First-principles data

indium gold oxide InAu₃O₂ (R-3m), (0001) surface plane, 10.1-Å-thick slab by GGA-PBEsol → workfunction 4.70 eV
fluorite-type NiSi₂(111) surface, 15.7-Å-thick slab by AM05 → workfunction 4.56 eV [measured: NiSi2 (Fm-3m): work function = 5.03 eV]
WN, (10-10) film, about 8 Å thick by GGA-PBEsol → workfunction 4.46 eV
SnSi2CGe2 (Imm2), (100) surface, 5.4 Å film by LDA → workfunction 4.86 eV
Nb₂CN(11-20) surface (R-3m), 7.9-Å-thick slab by GGA-PBEsol → workfunction 3.60 eV
Ag2InSn, (010) film, about 10 Å thick (on the ordered crystal's own axes), with Au for the outermost In by r²SCAN → workfunction 4.41 eV
molybdenum rhenium sulfide MoReS₄ (Pmma), nanosheet, 1-layer slab by optB88-vdW → workfunction 4.63 eV
nickel telluride NiTe (R-3m), nanosheet, N = 3 layers by LDA → workfunction 4.73 eV
tungsten molybdenum silicide WMoSi₄ (C2/m), (100) surface plane, 3.9-Å-thick slab by GGA-PBEsol → workfunction 4.46 eV
BiSbSe₃, Mn incorporated on the Bi sublattice in a sheet, dopant: Mn, 25% by GGA-PBEsol (remark: doubtful) → workfunction 5.34 eV
PtHfSe₃Te (Pm), nanosheet, 1-layer slab by LDA (remark: doubtful) → workfunction 5.00 eV
γ-P₃N₅(100) surface, 6.5-Å-thick slab by LAK → workfunction 6.81 eV
B11 CuTi(001) surface, 11.8-Å-thick slab by BLYP → workfunction 3.81 eV
TiHfGe₂Si₂(100) surface (C2), 8.7-Å-thick slab by LDA → workfunction 4.17 eV
CrWB2 (Amm2), (010) surface, 9.1 Å film by LDA (remark: doubtful) → workfunction 5.03 eV
lithium fluoride Li₂F (P-3m1), (11-20) surface plane, 5.8-Å-thick slab by GGA-PBE → workfunction 2.54 eV
RhPb₂ intermetallic (I4/mcm), (101) surface plane, 4.4-Å-thick slab by GGA-PBEsol → workfunction 4.18 eV
GeSi4C (P3m1), (11-20) surface, 5.4 Å film by GGA-PBEsol → workfunction 4.64 eV
lanthanum yttrium silicide LaYSi (I4/mmm), (100) surface plane, 6.7-Å-thick slab by optB88-vdW → workfunction 2.56 eV
TaMoCo2 (Pmmm), (110) surface, 8.6 Å film by r²SCAN → workfunction 4.83 eV
Mo₃CrC₂N₂(11-20) surface (P-6m2), 7.1-Å-thick slab by r²SCAN (remark: doubtful) → workfunction 4.03 eV
MgO, (10-10) film, about 12 Å thick, with Ni for the outermost Mg by WC → workfunction 5.51 eV
L12 Co₃Ta(111) surface (Pm-3m), 8.3-Å-thick slab by GGA-PBEsol → workfunction 5.00 eV
TiNiCu intermetallic (I4mm), (110) surface plane, 10.8-Å-thick slab by GGA-PBE → workfunction 4.28 eV
MoGeC2 (P3m1), (11-20) surface, 6.4 Å film by GGA-PBEsol → workfunction 4.69 eV
hafnium titanium nitride HfTi₂N₃ (I4/mmm), (110) surface plane, 8.7-Å-thick slab by GGA-PBEsol → workfunction 2.54 eV
GeSb₂Te₄ (R3m), nanosheet, N = 2 layers by LDA (remark: doubtful) → workfunction 5.40 eV
Na₂CdPb intermetallic (F-43m), (110) surface plane, 10.6-Å-thick slab by GGA-PBEsol → workfunction 3.05 eV
Bi3Se4, Cl substituting for Se (6-fold site) in a sheet, 1 in 16 by GGA-PBE → workfunction 4.61 eV
D019 GaFe₃(0001) surface, 4.1-Å-thick slab by PW91 → workfunction 4.65 eV
CuAl2-type Fe₂B(101) surface, 8.0-Å-thick slab by GGA-PBE → workfunction 3.94 eV [measured: Fe2B (I4/mcm): work function = 3.3 eV]
Fe2AsI, Te substituting for As in a sheet, 25% Te by GGA-PBEsol (remark: doubtful) → workfunction 5.07 eV